{"compound": "Cu3BrI2", "space_group": "Cm", "system": "Imm2 site ordering", "method": "HSEsol", "calculated VBM–CBM gap [eV]": 2.3}
{"compound": "TaRe", "space_group": "P4/nmm", "method": "PET-OMAD-S (machine-learned potential)", "ΔEf [eV per atom]": -0.2}
{"compound": "ordered Ti2Ge0.5Si0.5", "space_group": "P-6m2", "method": "MACE-MPA-0 (machine-learned potential)", "ΔEf [eV per atom]": -0.6}
{"compound": "ferroelectric NaNO2", "system": "uniaxial strain ∥ [001]: +1.6%", "method": "BLYP+D3(BJ)", "frequency of the lowest Γ-point optical mode (negative values denote imaginary frequencies) [cm-1]": 147.0}